First-principles data

At the PBE level, the (110) surface of Cu2InAl3 (Fmm2) (8.8 Å film) (remark: doubtful) shows a density of states within about 0.2 eV of the Fermi level of 0.324 states/eV per atom. At the r2SCAN level, the (110) face of orthorhombic Co2MoTa3 (#42) (t_film = 4.2 Å) shows a density of states within about 0.2 eV of the Fermi level of 1.080 states/eV per atom. According to optB86b-vdW, monoclinic Ag2CuSn (#11) has a density of states within about 0.2 eV of the Fermi level of 0.248 states/eV per atom. At the PBE level, the (110) face of cubic AuBiNi2 (#225) (t_film = 8.9 Å) shows a density of states within about 0.2 eV of the Fermi level of 0.790 states/eV per atom. According to revPBE+D3(BJ), the (001) face of B1 InN (t_film = 13.9 Å) (remark: doubtful) has a density of states within about 0.2 eV of the Fermi level of 0.047 states/eV per atom. According to PBE, the (110) face of orthorhombic FeNiPt2 (#47) (t_film = 8.6 Å) has a density of states within about 0.2 eV of the Fermi level of 1.060 states/eV per atom, a spin polarisation near the Fermi level of -52.52 % and a largest spin moment on one atom of 3.158 μB. According to r2SCAN, a (100) film of NbMnGe4 (about 8 Å thick ({001} on the underlying tetragonal axes), with Sn for the outermost Ge) has a density of states within about 0.2 eV of the Fermi level of 0.643 states/eV per atom, a spin polarisation near the Fermi level of -21.53 % and a largest spin moment on one atom of 3.216 μB. According to MS2, a (110) film of NiZn (thickness ≈ 8 Å, Hg substituted for the outermost Zn) has a density of states within about 0.2 eV of the Fermi level of 0.635 states/eV per atom. At the optB86b-vdW level, a (311) film of Al (about 11 Å thick, with In for the outermost Al) (remark: doubtful) shows a density of states within about 0.2 eV of the Fermi level of 0.342 states/eV per atom. According to PBEsol, orthorhombic AsNb2P (#44) (remark: doubtful) has a density of states within about 0.2 eV of the Fermi level of 0.172 states/eV per atom and a mean Fermi velocity of 3.138 10⁵ m/s. According to WC, a (100) film of Ag3Sn (thickness ≈ 7 Å, Au substituted for the outermost Ag) (remark: doubtful) has a density of states within about 0.2 eV of the Fermi level of 0.371 states/eV per atom. At the PBE level, the (010) face of orthorhombic GeNi2Si (#26) (t_film = 11.2 Å) shows a density of states within about 0.2 eV of the Fermi level of 0.488 states/eV per atom. At the WC level, NaTl-type CdLi shows a density of states within about 0.2 eV of the Fermi level of 0.341 states/eV per atom and a mean Fermi velocity of 10.03 10⁵ m/s. According to PBE+D3(BJ), a sheet of 1T-NbS2 (2-layer slab) has a density of states within about 0.2 eV of the Fermi level of 0.581 states/eV per atom. At the PBEsol level, the (0001) surface of Hf3Sb (P63/mmc) (7.7 Å film) shows a density of states within about 0.2 eV of the Fermi level of 1.089 states/eV per atom. According to revPBE, the (0001) face of trigonal Ag2Au (#164) (t_film = 14.5 Å) has a density of states within about 0.2 eV of the Fermi level of 0.294 states/eV per atom. According to r2SCAN, the (100) surface of NiFe (C2/m) (12.2 Å film) has a density of states within about 0.2 eV of the Fermi level of 0.785 states/eV per atom, a spin polarisation near the Fermi level of -64.51 % and a largest spin moment on one atom of 3.045 μB. According to PBEsol, the (11-20) surface of AuCuSn2 (P-6m2) (8.6 Å film) has a density of states within about 0.2 eV of the Fermi level of 0.377 states/eV per atom. At the LDA level, the (001) surface of Zr (Fm-3m) (11.3 Å film) shows a density of states within about 0.2 eV of the Fermi level of 1.863 states/eV per atom. At the PBE level, the (110) face of CsCl-type RuSi (t_film = 8.2 Å) (remark: doubtful) shows a density of states within about 0.2 eV of the Fermi level of 0.468 states/eV per atom. According to optB88-vdW, the (010) face of orthorhombic IrSi2Ti (#26) (t_film = 4.6 Å) has a density of states within about 0.2 eV of the Fermi level of 0.720 states/eV per atom. According to PBEsol, the (100) face of orthorhombic Ge2NiPd (#31) (t_film = 5.3 Å) has a density of states within about 0.2 eV of the Fermi level of 0.446 states/eV per atom. At the r2SCAN level, the (001) surface of Ta2TiC3 (Immm) (14.1 Å film) shows a density of states within about 0.2 eV of the Fermi level of 0.306 states/eV per atom. According to r2SCAN+rVV10, the (001) face of monoclinic Al2Cu (#10) (t_film = 19.6 Å) has a density of states within about 0.2 eV of the Fermi level of 0.318 states/eV per atom. At the PBEsol level, the (100) surface of NiSi (Pmmn) (8.8 Å film) shows a density of states within about 0.2 eV of the Fermi level of 0.388 states/eV per atom. According to PBEsol, the (11-20) surface of Si2CGe (P3m1) (8.7 Å film) has a density of states within about 0.2 eV of the Fermi level of 0.230 states/eV per atom. At the LDA level, the (100) face of monoclinic AlGaNi4Re2 (#12) (t_film = 10.6 Å) shows a density of states within about 0.2 eV of the Fermi level of 1.210 states/eV per atom. According to PBE+D3(BJ), a sheet of monoclinic MoReS3Se (#6) (2-layer slab) has a density of states within about 0.2 eV of the Fermi level of 0.472 states/eV per atom. According to LDA, a sheet of NbWSe3S (Cm) (1 layer) has a density of states within about 0.2 eV of the Fermi level of 0.690 states/eV per atom. According to RPBE, tetragonal C2HfNb (#123) has a density of states within about 0.2 eV of the Fermi level of 0.301 states/eV per atom and a mean Fermi velocity of 6.992 10⁵ m/s. At the r2SCAN level, the (100) face of tetragonal AgCuIn4 (#97) (t_film = 10.3 Å) shows a density of states within about 0.2 eV of the Fermi level of 0.464 states/eV per atom. According to PBEsol, La2Ni2In (P4/mbm) has a density of states within about 0.2 eV of the Fermi level of 0.659 states/eV per atom.